{"compound": "bare α-quartz SiO2(0001), closed by siloxane bridges", "system": "recoil ejection of Si from the surface, T = 0 K, cell area A = 1.44 nm², E_recoil = 26.31 eV, outward and ⊥ surface, Si bound to 4 substrate O atoms, height −0.63 Å relative to the topmost atom, single trajectory", "method": "r²SCAN molecular dynamics", "magnetization integrated over the atomic spheres of the Si at 37.79 fs [Bohr magnetons]": 0.29, "magnetization integrated over the atomic spheres of the Si at 48.19 fs [Bohr magnetons]": 0.35, "magnetization integrated over the atomic spheres of the Si at 58.22 fs [Bohr magnetons]": 0.38, "magnetization integrated over the atomic spheres of the Si at 71.94 fs [Bohr magnetons]": 0.47, "magnetization integrated over the atomic spheres of the Si at 84.36 fs [Bohr magnetons]": 0.48}
{"compound": "structurally rearranged amorphous Si3N4 surface bearing NH2 and NH groups", "system": "recoil ejection of Si from the surface, T = 0 K, cell area A = 1.16 nm², E_recoil = 19.35 eV, outward and ⊥ surface, Si bound to 4 substrate N atoms, height −3.29 Å relative to the topmost atom, single trajectory", "method": "r²SCAN molecular dynamics", "remark": "a learned potential made the glass", "magnetization integrated over the atomic spheres of the Si at 4.81 fs [Bohr magnetons]": 0.00, "magnetization integrated over the atomic spheres of the Si at 10.4 fs [Bohr magnetons]": 0.23, "magnetization integrated over the atomic spheres of the Si at 16.51 fs [Bohr magnetons]": 0.16, "magnetization integrated over the atomic spheres of the Si at 21.97 fs [Bohr magnetons]": 0.02, "magnetization integrated over the atomic spheres of the Si at 29.17 fs [Bohr magnetons]": 0.10, "magnetization integrated over the atomic spheres of the Si at 37.57 fs [Bohr magnetons]": 0.27}